{"formula": "strontium cadmium bromide (SrCd2Br6)", "sg": "R-3, No. 148", "case": "(0001) surface plane", "xc": "band alignment (HSE06, as a correction to r2SCAN+rVV10)", "barrier height min(Φe, Φh) from CdTe at the HSE06 level [eV]": 0.31, "HSE06 CBO vs. CdTe at the lowest-energy facet [eV]": 0.31, "HSE06 valence band offset (hole barrier) from CdTe at the most stable surface [eV]": 2.32}